| Compound | Symmetry | Case | Method | Remark | Result |
|---|---|---|---|---|---|
| 4H-SiC | - | tantalum substitutional on silicon, 4H polytype, quasi-cubic (k) Si site, charge +1, no free-carrier scattering, 1e20 defects/cm³, averaged over directions | PBEsol (partly with r2SCAN force constants) + T-matrix and Boltzmann transport | the same calculation in r2SCAN missed its lab check on dopants that give free carriers; the defect's scattering is probably a little low; from a small supercell, whose images affect the defect strongly | k_L (T = 300 K, boundary scattering length 20 nm) 24.7 W/(m·K); k_L (T = 300 K, boundary scattering length 100 nm) 50.3 W/(m·K); k_L (T = 300 K, boundary scattering length 1000 nm) 74.6 W/(m·K) |
| cubic W | #229 | Ge on W's site at the top of the slip by 1/2[11-1] on (112) | DFT (r2SCAN) | not checked against measurements | segregation energy at the site closest to the fault plane (negative = bound) -1.304 eV |